Simulation summary

Na2ZrTeO6 in P21/c; HSE06; volume 11.9 Å³/atom
In3Ga4V9O24 in P-3m1; r²SCAN+U; density 5.43 g/cm³
YHg2 in P6/mmm, (10-10)-oriented surface; r²SCAN; surface energy 1.06 J/m2
chalcopyrite BeSiN2 in I-42d; diffusion Monte Carlo on cohesion (with LDA's fixed nodes); cohesive energy by diffusion Monte Carlo 5.83 eV per atom